DFT results

We ran PBEsol+DMFT on Ni5Ge (C2/m) and found that its largest long-lived d-shell local moment in the paramagnetic state is 0.225 Bohr magnetons, its max. d-shell μ_inst is 1.025 Bohr magnetons and its mass enhancement factor is 1.793.

When monoclinic Hf4 N4 Ti1 V1 (Cm) is calculated with PBEsol+DMFT, the largest long-lived d-shell local moment in the paramagnetic state is 0.415 Bohr magnetons, the max. d-shell μ_inst is 1.870 Bohr magnetons and the mass enhancement factor is 1.237.

When orthorhombic RhC₄N₂H₄Br₂ (Cmmm) is calculated with PBEsol+DMFT, the largest long-lived d-shell local moment in the paramagnetic state is 0.782 Bohr magnetons and the max. d-shell μ_inst is 1.244 Bohr magnetons.

We ran PBEsol+DMFT on orthorhombic Co1 Fe1 Mn1 Ni5 (Amm2) and found that its largest long-lived d-shell local moment in the paramagnetic state is 3.413 Bohr magnetons and its max. d-shell μ_inst is 3.601 Bohr magnetons.

We ran PBEsol+DMFT on rhombohedral Cr1 Cs1 Te2 (R3m) and found that its largest long-lived d-shell local moment in the paramagnetic state is 3.396 Bohr magnetons and its max. d-shell μ_inst is 3.591 Bohr magnetons.

We ran PBEsol+DMFT on NiS2 (P-3m1) and found that its largest long-lived d-shell local moment in the paramagnetic state is 0.068 Bohr magnetons, its max. d-shell μ_inst is 1.034 Bohr magnetons and its mass enhancement factor is 1.103.

When rhombohedral C3 Hf1 Ta2 V1 (R3m) (biaxial ε_∥ = +1%, (0001) plane) is calculated with PBEsol+DMFT, the largest long-lived d-shell local moment in the paramagnetic state is 0.283 Bohr magnetons, the max. d-shell μ_inst is 1.793 Bohr magnetons and the mass enhancement factor is 1.104.

We ran PBEsol+DMFT on monoclinic Br6 Nb1 Rb2 (C2/m) and found that its largest long-lived d-shell local moment in the paramagnetic state is 0.929 Bohr magnetons and its max. d-shell μ_inst is 1.669 Bohr magnetons.